Computed values

crystal; symmetry; system; experimental value; method; result
GdNi2Sn; Fm-3m, #225; -; -; r²SCAN; "density 9.61 g cm⁻³; energy relative to the most stable decomposition products 118 meV/atom; cohesive energy Ec 4.53 eV/atom; N(EF) 0.77 per eV per atom"
tellurobismuthite (Bi2Te3); -; spin-paired calculation; Bi2Te3 (R-3m): density 7.7 g/cm³ (300 K), cohesive energy 2.34 eV per atom (heats of formation); r²SCAN+rVV10; "density 7.59 g cm⁻³; cohesive energy Ec 2.79 eV/atom"
Cu8Zn3; C2/m, #12; -; -; r²SCAN+rVV10; "density 9.01 g cm⁻³; cohesive energy Ec 3.54 eV/atom; N(EF) 0.275 per eV per atom"
YTaN2; R-3m; -; -; r²SCAN; "modulus of rigidity (G) 151 GPa; E-modulus 378 GPa"
FeCo4Ni7; P-1, #2; pair: Co Ni; -; a learned potential, in random cells that it relaxed and DFT didn't; ordering energy ΔE_ord from a machine-learned interatomic potential, in cells optimised with that potential and not with DFT 3 meV/atom
KCr3O8; C2/m, #12; -; -; HSE06; "largest atomic magnetic moment 2.37 μB; μ_0M_s 0.00 T; energy change from FM to the most stable non-FM ordering -7 meV per magnetic atom"
Sc3Bi2S; P-3m1; -; -; r²SCAN; bulk modulus 73 GPa
MgSeO4; Cmcm, #63; -; -; r²SCAN; "density 3.84 g cm⁻³; energy relative to the most stable decomposition products -65 meV/atom; cohesive energy Ec 4.15 eV/atom"
Nb3Pd; Pm-3n, #223; -; -; r²SCAN; bulk modulus 195 GPa
Ti3Tc; Immm, #71; -; -; r²SCAN; theoretical band gap 0.00 eV
Zn2SnS4; I-42m; -; -; r²SCAN; average electron effective mass 0.30 m_0
Ba2In7Ge; P-4m2, #115; -; -; r²SCAN; bulk modulus 41 GPa
Al2SnO5; Cmcm, #63; -; -; HSE06; theoretical direct band gap 5.22 eV
sulvanite-type Cu3TaSe4; -; (100) surface; -; the study of adsorption in HSE06 (starting from r²SCAN+rVV10's structures); HSE06 adsorption energy of H 0.91 eV
La2Zn17; R-3m, #166; -; -; RPBE; adsorption energy of atomic hydrogen at the GGA-RPBE level -0.13 eV
ScAsTe; Pnma, #62; -; -; r²SCAN+rVV10; "density 6.16 g cm⁻³; energy relative to the most stable decomposition products 22 meV/atom; cohesive energy Ec 4.38 eV/atom"